Computed values

[r2SCAN] am-InGaZnO4, O atom (neighbours Ga at 1.96 Å (which has 5 O), Ga at 2.07 Å (5 O), In at 2.21 Å (5 O), In at 2.22 Å (6 O); 3.74 Å from the defect) at interstitial H (charge -1; as H on metal; nearest metals Ga at 1.7 Å, Zn at 1.8 Å, Ga at 2.9 Å, Zn at 2.9 Å and Ga at 3.2 Å) (remark: not checked against measurements; a learned potential made the glass; usually not the lowest form at this charge; without the cell's charged background, about 0.2 eV higher per unit of positive charge; with the core hole its sign may differ): initial-state ΔBE(O 1s) vs. the O mean in the defect-free film = -0.13 eV, change in the atom's initial-state O 1s binding energy on introducing the defect = -0.28 eV
[r2SCAN] amorphous InGaO_x (In/Ga = 3/1), O atom (bonded to 2 In and 1 Ga; 2.94 Å from the defect) at interstitial H (charge -1; as H on metal; nearest metals In at 1.8 Å, In at 1.9 Å, Ga at 3.1 Å, In at 3.2 Å and In at 3.4 Å) (remark: not checked against measurements; a learned potential made the glass; usually not the lowest form at this charge; includes a lasting rearrangement of the glass; without the cell's charged background, about 0.2 eV higher per unit of positive charge; with the core hole its sign may differ): initial-state ΔBE(O 1s) vs. the O mean in the defect-free film = -0.05 eV, change in the atom's initial-state O 1s binding energy on introducing the defect = 0.12 eV
[r2SCAN] amorphous InGaO_x (In/Ga = 1/2), O atom (bonded to 1 In and 2 Ga; 3.45 Å from the defect) at an O vacancy holding one H (charge +1; as H on metal; the missing O was bonded to 2 In and 2 Ga; nearest metals Ga at 1.8 Å, Ga at 2.2 Å, In at 2.3 Å, In at 2.7 Å and Ga at 3.5 Å) (remark: not checked against measurements; a learned potential made the glass; includes a lasting rearrangement of the glass; without the cell's charged background, about 0.2 eV higher per unit of positive charge; with the core hole its sign may differ): initial-state ΔBE(O 1s) vs. the O mean in the defect-free film = 0.45 eV, change in the atom's initial-state O 1s binding energy on introducing the defect = 0.03 eV
[r2SCAN] a-InGaZnO (In:Ga:Zn = 2:3:1), O atom (bonded to 1 In, 1 Ga and 1 Zn; 3.82 Å from the defect) at an O vacancy (charge +2; the missing O was bonded to 2 Ga and 1 Zn; nearest metals Zn at 1.6 Å, Ga at 2.4 Å, Ga at 2.7 Å, Zn at 3.5 Å and Ga at 3.5 Å) (remark: not checked against measurements; a learned potential made the glass; without the cell's charged background, about 0.2 eV higher per unit of positive charge; with the core hole its sign may differ): initial-state ΔBE(O 1s) vs. the O mean in the defect-free film = -0.47 eV, change in the atom's initial-state O 1s binding energy on introducing the defect = -0.08 eV
[r2SCAN] a-InGaZnO (In:Ga:Zn = 5:1:6), O atom (bonded to 2 In and 2 Zn; 2.74 Å from the defect) at interstitial H (charge -1; as H on metal; nearest metals In at 1.9 Å, In at 2.0 Å, In at 2.2 Å, Zn at 2.9 Å and In at 3.5 Å) (remark: not checked against measurements; a learned potential made the glass; usually not the lowest form at this charge; includes a lasting rearrangement of the glass; without the cell's charged background, about 0.2 eV higher per unit of positive charge; with the core hole its sign may differ): initial-state ΔBE(O 1s) vs. the O mean in the defect-free film = -0.21 eV, change in the atom's initial-state O 1s binding energy on introducing the defect = 0.01 eV
[r2SCAN] amorphous InZnO_x (In/Zn = 1/5), O atom (bonded to 1 In and 3 Zn; 2.96 Å from the defect) (the higher in shift of 2 such) at an O vacancy holding one H (charge +1; as H on metal; the missing O was bonded to 4 Zn; nearest metals Zn at 1.9 Å, Zn at 2.0 Å, Zn at 2.0 Å, Zn at 2.8 Å and Zn at 3.1 Å) (remark: not checked against measurements; a learned potential made the glass; without the cell's charged background, about 0.2 eV higher per unit of positive charge; with the core hole its sign may differ): initial-state ΔBE(O 1s) vs. the O mean in the defect-free film = 0.44 eV, change in the atom's initial-state O 1s binding energy on introducing the defect = 0.05 eV
[r2SCAN] amorphous Ga2O3, O atom (bonded to 3 Ga; 3.29 Å from the defect) at interstitial H (charge -1; as a hydroxyl; nearest metals Ga at 2.6 Å, Ga at 2.6 Å, Ga at 2.8 Å, Ga at 2.9 Å and Ga at 3.1 Å) (remark: not checked against measurements; a learned potential made the glass; metals trap two of the electrons, and in HSE06 such forms are almost never as stable as charge +1; includes a lasting rearrangement of the glass; without the cell's charged background, about 0.2 eV higher per unit of positive charge; with the core hole its sign may differ): initial-state ΔBE(O 1s) vs. the O mean in the defect-free film = 0.70 eV, change in the atom's initial-state O 1s binding energy on introducing the defect = -0.20 eV
[r2SCAN] a-InGaZnO (In:Ga:Zn = 1:3:2), O atom (bonded to 2 Ga and 1 Zn; 3.04 Å from the defect) at interstitial H (charge -1; as a hydroxyl; nearest metals Ga at 2.4 Å, Zn at 2.6 Å, In at 2.9 Å, Zn at 3.0 Å and Zn at 3.0 Å) (remark: not checked against measurements; a learned potential made the glass; metals trap two of the electrons, and in HSE06 such forms are almost never as stable as charge +1; includes a lasting rearrangement of the glass; without the cell's charged background, about 0.2 eV higher per unit of positive charge; with the core hole its sign may differ): initial-state ΔBE(O 1s) vs. the O mean in the defect-free film = 0.12 eV, change in the atom's initial-state O 1s binding energy on introducing the defect = -0.04 eV